- α-cristobalite SiO$_{2}$(101) slab bearing 4.9 single silanols (≡Si-OH) per square nanometer of surface, band of the Si-O stretch of OH bonded to Si (mixed with the motion of the slab's own bonds; bend of OH bonded to Si; the higher in wavenumber of 2 such; 2 modes per cell) at the reacting site after the step O-MoCl4* + N2H4 → O-MoCl3(NHNH2)* + HCl (earlier: MoCl5 binds at O-H and loses Cl as HCl), 1.6 nm² per periodic cell: PBEsol (remark: not checked against measurements; the product may have lower forms) IR band intensity per simulation cell (electric field along the surface normal) 7.9 km/mol
- reaction AlCl* → Al* + Cl* on Al/Rh-terminated RhAl(110) precovered with 5.9 Cl per nm², slab cell with a surface area of 1.01 nm²: harmonic transition-state theory on RPBE//rev-vdW-DF2 (remark: any barrier to entering the layer is left out; only an estimate, as no saddle converged) decadic logarithm of the reactive sticking coefficient at 300 °C in the absence of blocking by the layer -3.1
- cubic PtAl$_{2}$ [Fm$\bar{3}$m], CaF2-type lattice under a superposed hydrostatic pressure of 4 GPa, sheared in the (001) plane in the [110] direction, other stresses relaxed, referenced to the compressed state: r²SCAN (remark: not checked against measurements; approximate; only a few wavevectors were tested) true stress at the onset of the first instability (soft phonon mode) 4.56 GPa, γ$_{eng}$ at first instability 9.5 %
- the gas-phase dissociative ionization e⁻ + AlMe2(hmds) → AlMe2 + hmds⁺ (rearranged) + 2 e⁻, hmds: bis(trimethylsilyl)amido: r²SCAN-D4//ωB97X-D3(BJ) (remark: not checked against measurements) thermodynamic energy threshold E$_{thr}$ at 0 K 10.37 eV
- 4H-SiC, complex of a vanadium dopant on a Si site and the F interstitial, 4H polytype, charge -2, spin 1, on the hexagonal site of Si, about Cs symmetry, nucleus: Si with 4 C at 1.81 to 1.91 Å, 3.1 Å from the atom with the most spin, mean of 2 alike: PBEsol on HSE06 geometries Voronoi spin population of the atom 0.008 electrons
- an O vacancy with added 2 F near the interface of amorphous Al2O3 on monolayer MoS2, 1.5 Å into the amorphous Al2O3 from interface 1: r²SCAN+rVV10 (remark: one site in one model; includes a wider rearrangement of the stack; a lower structure may be missing; not checked against measurements) passivation reaction energy (negative if exothermic) exchanging atoms with F$_{2}$ molecules at a Fermi level at mid-gap of monolayer MoS$_{2}$ -7.82 eV, passivation reaction energy (negative if exothermic) from 2 HF, releasing H2 (Fermi level at mid-gap of monolayer MoS2) -2.19 eV
- surface reaction SiH$_{2}$Cl$_{2}$* → SiH$_{2}$Cl* + Cl* on NiSi (111), Ni/Si-terminated, carrying 1.9 Cp per nm² beforehand, slab cell with a surface area of 1.54 nm²: harmonic transition-state theory on optB88-vdW//rev-vdW-DF2 (remark: the same calculation in rev-vdW-DF2 missed its lab check on clean surfaces' barriers; getting through the layer probably has a higher barrier; only an estimate, as no saddle converged) log10 of the reverse rate coefficient in s⁻¹ per surface site at 300 °C, for unit coverages of the reacting species -2.5, decadic logarithm of the reactive sticking coefficient at 300 °C in the absence of blocking by the layer -0.8
- bare (10$\bar{1}$0)-oriented AlN substrate, etch step CF3I(g) → CF2 (on 1 Al) + F (on 1 Al) + I (on 1 Al), where the CF2 is held only through its F, with no bond from its C to the surface (CF3I breaking its C-I bond), A$_{cell}$ = 0.93 nm²: transition-state theory on RPBE//r²SCAN+rVV10 (remark: not checked against measurements) log10 of the forward rate per vacant site (s⁻¹) from the gas at a reactant partial pressure of 1 Torr and 250 °C -6.0, log10 of the forward rate per vacant site (s⁻¹) from the gas at a reactant partial pressure of 1 Torr and 600 °C -2.9, log₁₀[k(25 °C)/s⁻¹] for reaction from the adsorbed complex -7.3, log₁₀[k(250 °C)/s⁻¹] for reaction from the adsorbed complex 1.3, log₁₀[k(600 °C)/s⁻¹] for reaction from the adsorbed complex 5.8
- initially bare anatase TiO2(001), after adsorbing 7.0 HCl per nm², reaction HCl(g) → HCl(surface, split or whole), 1.28 nm² cell: rev-vdW-DF2//r²SCAN+rVV10 (remark: not checked against measurements; a rebuilt layer, which a real surface needn't reach; the starting surface has a lower form) ΔE$_{r}$ averaged over coverage from 0 to this value -1.12 eV, average reaction energy from 5.5 per nm² to this coverage -0.37 eV
- H-transfer step AlH$_{3}$(N(CH$_{3}$)$_{3}$)* → AlH$_{2}$(N(CH$_{3}$)$_{3}$)* + H* on Rh(111) carrying 6.0 preadsorbed Cl per nm², slab cell with a surface area of 1.01 nm²: harmonic transition-state theory on r²SCAN+rVV10//rev-vdW-DF2 (remark: the same calculation in rev-vdW-DF2 missed its lab check on clean surfaces' barriers; the saddle has no imaginary mode on a rigid slab; the saddle is mainly another motion than the bond's breaking; the slab's lower magnetic state isn't used; may be too fast, as any rise to the separated fragments isn't counted) decadic logarithm of the reactive sticking coefficient at 300 °C in the absence of blocking by the layer 0.0
- GaN(0001) with Cl at three quarters of a monolayer relative to the top Ga layer, etch step *GaCl2 + *N + HF(g) + HF(g) → *GaCl2-F + *N-H + HF(g), where F is shared with Ga and Ga (HF splitting its H-F bond over GaCl2 and N, with a second HF as the proton's relay), 1.05 nm² slab cell: rev-vdW-DF2//r²SCAN+rVV10 (remark: not checked against measurements; other bonds change too; the polar slab has an unscreened field) E$_{rxn}$ at the best site found, isolated reactants to isolated products 0.58 eV
- single Pt-for-Al substitution in the terminating Al plane of NiAl(100): r²SCAN+rVV10 on rescaled rev-vdW-DF2 geometries (remark: the same calculation in rev-vdW-DF2 missed its lab check on pure metals) E$_{seg}$ (vs. equivalent site 5.7 Å deep, negative when this site is preferred) -1.64 eV
- a-In–Ga–Zn–O with cation ratio In:Ga:Zn = 1:2:1, O atom (bonded to 2 Ga and 1 Zn; 3.70 Å from the defect) at interstitial H (charge +1; as a hydroxyl; nearest metals Ga at 2.4 Å, Ga at 2.4 Å, Zn at 2.6 Å, Zn at 2.7 Å and In at 2.8 Å): HSE06 on r²SCAN geometries (remark: such values missed their lab check; a learned potential made the glass) nuclear quadrupole coupling constant C_Q of ¹⁷O 5.73 MHz
- missing Si atom close to the SiO$_{2}$/Si(111) heterointerface, 1.9 Å deep on the Si side of interface 1, 4 Si bonds at the site: HSE06 (remark: one site in one model; shallow levels aren't counted; a nearby site is lower; a lower state of another sort isn't counted; the carrier is trapped on other atoms nearby) energetically favored charge state with E$_{F}$ at the VBM of silicon 1 e, most stable charge state for a Fermi level at the Si conduction-band edge -2 e
- gas-phase dissociative electron attachment e⁻ + Cu(MeCp)2 → Cu(MeCp) + MeCp⁻: ωB97M-V//ωB97X-D3(BJ) (remark: not checked against measurements) thermodynamic energy threshold E$_{thr}$ at 0 K 0.37 eV
- amorphous gallium-zinc oxide (1:2 Ga:Zn), O atom (neighbours Ga at 1.84 Å (which has 4 O), Zn at 1.89 Å (4 O), Ga at 1.90 Å (4 O); 2.04 Å from the defect) at an O vacancy (charge +2; the missing O was bonded to 1 Ga and 2 Zn; nearest metals Zn at 1.9 Å, Ga at 2.2 Å, Zn at 2.6 Å, Ga at 3.2 Å and Ga at 3.9 Å): r²SCAN with a full core hole (remark: such values missed their lab check; a learned potential made the glass; includes a lasting rearrangement of the glass) O K-edge NEXAFS onset shift referenced to the same atom without the defect 0.87 eV, O K-edge XAS centroid shift vs. the same atom in the defect-free structure 0.08 eV
- a-In–Ga–Zn–O with cation ratio In:Ga:Zn = 2:1:2, O atom (neighbours Zn at 1.86 Å (which has 4 O), Zn at 1.89 Å (4 O), In at 2.10 Å (6 O)), no defects, quench #6, broadening = 1 eV, energy calibrated to expt. ZnO peak: r²SCAN with half a core hole (remark: such values missed their lab check; a learned potential made the glass) O K-edge absorption onset at a cross section of 0.25 Mb 531.26 eV, O K-edge XAS intensity-weighted average energy (IWAE, 528–548 eV) 538.84 eV, energy of the 1st of 3 peaks in the oxygen K-edge X-ray absorption spectrum 533.7 eV, O K-edge absorption peak energy (2nd of 3 peaks) 538.3 eV, O K-edge absorption peak energy (3rd of 3 peaks) 546.8 eV
- the reaction HCOOH* → COOH* + H* on Ru(10-15) precovered with 1.2 chd per nm², 1.69 nm² cell, chd: 1,3-cyclohexadiene: RPBE//rev-vdW-DF2 (remark: the saddle is mainly another motion than the bond's breaking) forward barrier E$_{a}$,fwd, referenced to the adsorbed reactant 0.07 eV, reverse activation barrier from the separately adsorbed products 0.83 eV
- bare (111)-oriented iridium surface, C atom (bonded to 3 H and Al; C-Al 1.94 Å) of intact adsorbed AlHMe2, coverage = 0.98/nm2: RPBE ΔSCF on r²SCAN+rVV10 geometries (remark: its lab check passed, but had no case like this; at best metastable, as a reacted form is lower) BE(C 1s) relative to the Fermi edge with single-line experimental calibration 283.35 eV
- monoclinic HfO$_{2}$ [P2$_{1}$/c], Te dopant on an O site, charge -1, spin 1/2, on the O site with 3 Hf at a mean 2.08 Å, about C1 symmetry, nucleus: Te with 4 Hf at 2.58 to 2.91 Å and 4 O at 2.68 to 2.95 Å, part of the defect, 2.58 Å from the atom with the most spin: HSE06 Voronoi spin population of the atom 0.010 electrons, spin-up minus spin-down s occupation in the atom's PAW sphere -0.001 electrons, local p-channel spin population (PAW-sphere projection) -0.007 electrons, d-projected spin magnetization within the atom's PAW sphere 0.008 electrons
- a-In–Ga–Zn–O with cation ratio In:Ga:Zn = 2:1:3, O atom (bonded to 2 In, 1 Ga and 1 Zn; to 2 In, 1 Ga and 2 Zn without the defect; 3.39 Å from the defect) at interstitial H (charge -1; as a hydroxyl; nearest metals Zn at 2.4 Å, Zn at 2.5 Å, Ga at 2.5 Å, In at 2.8 Å and Ga at 3.0 Å): r²SCAN (remark: not checked against measurements; a learned potential made the glass; metals trap two of the electrons, and in HSE06 such forms are almost never as stable as charge +1; includes a lasting rearrangement of the glass; without the cell's charged background, about 0.2 eV higher per unit of positive charge; with the core hole its sign may differ) ΔE$_{B}$(O 1s, initial state) with respect to the pristine-film O average -0.06 eV, initial-state O 1s core-level binding energy shift relative to the same atom in the defect-free structure -0.19 eV
- OsAl [Pm-3m], Ni on Os's site, rich limits set by the pure elements or spontaneous vacancies, ignoring other compounds: RPBE on r²SCAN geometries (remark: not checked against measurements) defect formation energy of dissolved Ni, Os-rich chemical potentials, bulk Ni reference -0.57 eV, defect formation energy of dissolved Ni, Al-rich chemical potentials, bulk Ni reference -1.29 eV
- amorphous Si3N4 with 4.3 NH2 and 4.3 NH per nm², etch step (*N)2(*NH)SiF + HF(g) + HF(g) → (*N)2SiF2 + *NH2 + HF(g) (HF breaking the Si-N back bond (to *NH), with a second HF as the proton's relay), at the Si that starts bonded to F at 1.61, N at 1.70, N at 1.78 and N at 1.82 Å, whose 1.70 Å bond breaks, 1.16 nm² cell: HSE06-D3(BJ)//r²SCAN+rVV10 (remark: r2SCAN+rVV10 missed its lab check on barriers; a higher saddle may lie on the way; its edge-sharing tetrahedra may be unusually reactive; one patch of a glass that a learned potential made; one site of one small amorphous model; the path runs on past a lower adduct; the saddle covers only a later part of the step; the saddle covers only part of the step; the surface is metastable, as it has a lower form) backward barrier from a reaction intermediate 0.43 eV
- monoclinic ZrO2 [P21/c], interstitial Zr, net spin 1 μB at charge +3 and 0 μB at charge +2: r²SCAN (remark: such energies were too low in their lab check) vertical luminescence energy for conduction-band electron capture, initial defect charge +3 0.66 eV, E$_{opt}$ (vertical), electron photoionization to the conduction band from charge +2 2.04 eV